[scalar-relativistic ωB97M-V] isolated Ba⁰–Bi⁰ atom pair, lowest electronic state found, classical scattering by the repulsive part of the potential, by centre-of-mass energy (remark: not checked against measurements): momentum-transfer cross section at 100 eV = 6.77 Å², momentum-transfer cross section at 300 eV = 4.25 Å², momentum-transfer cross section at 1000 eV = 2.42 Å², momentum-transfer cross section at 3000 eV = 1.34 Å²
[scalar-relativistic PBE0] isolated Mg⁰–Cr⁰ atom pair, lowest electronic state found, classical scattering by the repulsive part of the potential, by centre-of-mass energy (remark: not checked against measurements): momentum-transfer cross section at 100 eV = 3.02 Å², momentum-transfer cross section at 300 eV = 1.64 Å², momentum-transfer cross section at 1000 eV = 0.735 Å², momentum-transfer cross section at 3000 eV = 0.334 Å²
[scalar-relativistic CCSD(T)] isolated Fe⁰–Tl⁰ atom pair, lowest electronic state found, classical scattering by the repulsive part of the potential, by centre-of-mass energy (remark: not checked against measurements; less sure, as one determinant describes the pair poorly): momentum-transfer cross section at 100 eV = 4.79 Å², momentum-transfer cross section at 300 eV = 2.97 Å²
[scalar-relativistic CCSD(T)] isolated Li⁰–Ru⁰ atom pair, lowest electronic state found, classical scattering by the repulsive part of the potential, by centre-of-mass energy (remark: not checked against measurements): momentum-transfer cross section at 100 eV = 1.89 Å², momentum-transfer cross section at 300 eV = 1.01 Å², momentum-transfer cross section at 1000 eV = 0.444 Å², momentum-transfer cross section at 3000 eV = 0.173 Å²